RPBE ΔSCF on r2SCAN+rVV10 geometries gives a surface Cu atom (bonded to 8 Cu, and to C of the adsorbate; 0.1 Å above the adsorbate-free surface's top heavy atom; one of 2 alike) beside reacted MgCp2 (split into C5H5Mg (on Cu) and C5H5 (on Cu)) on pristine copper (100) substrate (adsorbed at a surface density of 0.99 × 10¹⁴ per cm²) (remark: its lab check passed, but had no case like this; other products may be lower) a binding energy of the Cu 2p3/2 photoemission line (zero at the Fermi level, calibrated using one measured line) of 932.65 eV and a Cu 2p3/2 binding energy shift relative to the substrate peak of -0.16 eV.